- intermetallic NiCu3Ru5 (Imm2): WC (remark: doubtful: it includes the strain energy of another functional's geometry) energy of mixing from NiCu8 and NiRu8 in the I4/mmm structure 129.4 meV/atom
- NiCu6Ru2 (Immm): vdW-DF3-opt1 (remark: doubtful: it includes the strain energy of another functional's geometry) energy of mixing from NiCu8 and NiRu8 in the I4/mmm structure 207.5 meV/atom